Formula, System, Theory, ³³S quadrupolar coupling constant CQ [MHz], Voronoi atomic spin population ρ [electrons]
w-AlN, "S substituting for N paired with S substituting for N, charge -1, spin 1/2, about Cs symmetry, nucleus: S with 4 Al at 2.21 to 2.25 Å, part of the defect, 2.25 Å from the atom with the most spin", DD-PBE0 on HSE06 geometries, 3.03, 0.000